single Ga atom on freestanding graphene with a V3 defect by HSE06+rVV10 on r2SCAN+rVV10 geometries (remark: not checked against measurements; the path didn't fully converge; a trap on the path costs more to leave; leaving the opening costs more) → activation energy for penetration of the sheet from the site where it lands 0.22 eV
dissociative electron ionisation of an isolated HSO$_{2}$ molecule into SO$_{2}$⁺, atomic hydrogen and 2 outgoing electrons by B2GP-PLYP-D3(BJ)//ωB97X-D3(BJ) (remark: not checked against measurements) → E$_{th}$ (thermochemical, 0 K) 12.94 eV
In-Ga-Zn oxide (amorphous, 1:3:2 metal atomic ratio), In atom (bonded to 6 O at 2.08 to 2.28 Å), defect-free, quenched sample 3 by HSE06 on r2SCAN geometries (remark: such values missed their lab check, which had only other elements; a learned potential made the glass; the sign means little, as η is near 1) → C_Q (e²qQ/h) of ¹¹⁵In -179 MHz
wz-Al$_{0.67}$Sc$_{0.33}$N with a cation-site La concentration of 4.17%, stress-free, one quasi-random Al30Sc16La2N48 cell by r2SCAN+rVV10 → density ρ 3.614 g/cm^3, effective polar phonon frequency perpendicular to the c axis 574 1/cm, effective frequency of polar phonons polarized along c 455 1/cm
Mo(110) slab with a p(2×1) array of O adatoms in threefold-coordinated hollows (½ monolayer), C atom (bonded to 3 H and Hf, and to 2 Mo of the surface) of intact adsorbed HfCp2Me2, coverage 0.89 per nm² by r2SCAN ΔSCF on r2SCAN+rVV10 geometries (remark: its lab check passed, but had no case like this; at best metastable, as a reacted form is lower) → carbon 1s electron binding energy below the Fermi level after calibration against a single experimental peak 284.52 eV
rocksalt-structured ZnO with substitutional Mg at a cation fraction of 58.3%, stress-free, one quasi-random Mg28Zn20O48 cell by r²SCAN (remark: the same calculation in r2SCAN+rVV10 missed its lab check) → ΔE relative to wurtzite -43.5 meV per formula unit
alpha-quartz SiO2 (P3221), F on O's site next to interstitial F, charge -1, spin 1/2, about C1 symmetry by HSE (remark: this charge is never the stable one) → combined contribution of all fluorine atoms to the net spin magnetisation 0.16 electrons, combined contribution of all oxygen atoms to the net spin magnetisation 0.22 electrons, combined contribution of all silicon atoms to the net spin magnetisation 0.62 electrons
monoclinic HfO2 (P21/c), Zr on Hf's site next to interstitial H, net spin 1 μB at charge 0 and 0 μB at charge -1, in a metastable form at charge 0 by HSE (remark: one charge is never the lowest (negative U); such barriers missed their lab check, and real ones can be far lower) → electron capture barrier E$_{b}$ (classical, CCD, initial charge state q = 0) 0.21 eV, Marcus-theory energy barrier to electron capture, initial charge 0 0.22 eV